Simulation summary

Calculations on Sr₂In₃Sn₃ (Pmmm) with r2SCAN meta-GGA yield a mean Bader basin volume (Sr) of 19.1 Å³, a mean Bader basin volume (In) of 29.4 Å³ and a mean Bader basin volume (Sn) of 33.3 Å³.